At the PBEsol level, ordered Ta₀.₅Nb₀.₅N (space group P321) shows a formation energy of -1.37 eV per atom.